First-principles data

formula	case	functional	dTS(C-H), breaking bond [Å]	r(H···O) of the newly forming bond in the transition structure [Å]	magnitude of the TS imaginary frequency with the slab atoms held fixed [1/cm]	Q_ads^TS (Bader, net) [e]	E_ZPE(TS) − E_ZPE(IS) [eV]
reaction Ru(chd)(CO)3* + O* → Ru(cyclo[CH2CHCHCHCHCH])(CO)3* + OH* on Ru(0001)	chd: 1,3-cyclohexadiene	rev-vdW-DF2	1.47	1.22	1504	-1.97	-0.17